First-principles data

When inward diffusion of Cl at the Si-terminated C49-TiSi2(021) surface (axes a < c < b, 1.2 Cl atoms/nm², from its most stable site on the surface to that up to 2.37 Å deep) is calculated with BEEF-vdW + harmonic transition-state theory on rescaled rev-vdW-DF2 geometries and vibrations (remark: not checked against measurements; the real surface would probably be partly covered by its own adatoms; the saddle leads to a state with a displaced host atom), the base-10 logarithm of the rate constant in s⁻¹ at 200 °C is -61.3, the base-10 logarithm of the rate constant in s⁻¹ at 300 °C is -48.5 and the base-10 logarithm of the rate constant in s⁻¹ at 400 °C is -39.5.
We ran RPBE + harmonic transition-state theory on rescaled rev-vdW-DF2 geometries and vibrations on inward hopping of P atoms at the stepped (10-15) facet of Ru (1.0 P atoms/nm², from the most stable surface site to the most stable site 2.15–4.3 Å below the surface) (remark: not checked against measurements; a lower route may have been missed) and found that its base-10 logarithm of the rate constant in s⁻¹ at 200 °C is -50.6, its base-10 logarithm of the rate constant in s⁻¹ at 300 °C is -39.7 and its base-10 logarithm of the rate constant in s⁻¹ at 400 °C is -32.0.
We ran rev-vdW-DF2 + harmonic transition-state theory on C diffusion into the Mo(100) surface (1.3 × 10¹⁴ C atoms/cm², migration from the most favorable site no deeper than 2.15 Å to the most favorable one 2.15–4.3 Å deep) (remark: this method missed its lab check) and found that its base-10 logarithm of the rate constant in s⁻¹ at 200 °C is -9.0, its base-10 logarithm of the rate constant in s⁻¹ at 300 °C is -5.1 and its base-10 logarithm of the rate constant in s⁻¹ at 400 °C is -2.4.